Calculated properties

When In2GaAl3P6 (P31m) is calculated with PBE, the hole eff. mass (directional harmonic avg.) is 0.296 m₀, the G_H is 40.57 GPa, the Hill-averaged Young's modulus is 102.7 GPa, the max. Γ phonon freq. (computed cell) is 402.4 cm⁻¹, the mixing enthalpy with respect to P3m1 GaAlP₂ and P3m1 InAlP₂ is -4.182 meV per atom and the ν (Hill average) is 0.266. When La₂ScAlO₆ (R-3, rhombohedral) is calculated with LDA (remark: doubtful), the hole eff. mass (directional harmonic avg.) is 0.992 m₀. We ran PBE on Ca2ZnCdO4 (P-42m) (remark: doubtful) and found that its hole eff. mass (directional harmonic avg.) is 2.615 m₀. When 1T-HfS2 (P-3m1) is calculated with PBE+D3(BJ), the hole eff. mass (directional harmonic avg.) is 0.644 m₀.